First-principles data

r2SCAN gives bcc Mo Σ5 (001) twist grain boundary containing Re (lowest-energy site, one solute atom per 0.99 nm²) a solute-to-nearest-Mo distance for the Re solute of 2.54 Å, a net Bader charge of the Re solute of -0.77 e and a Voronoi volume V_V of solute Re of 15.5 Å^3.